With r2SCAN, we obtain for GaMg3N [Pm-3m] a modulus of rigidity of 59 GPa and a Young's modulus of elasticity of 143 GPa.
With diffusion Monte Carlo on cohesion (with LDA's fixed nodes, against r2SCAN), we obtain for MgB9N [R-3m] a change in cohesive energy on going from DFT to diffusion QMC of -0.18 eV atom⁻¹.